First-principles data

## Bi$_{24}$V$_2$O$_{41}$ [P222, No. 16]
DFT (r2SCAN) results
atomic volume: 16.2 A^3/atom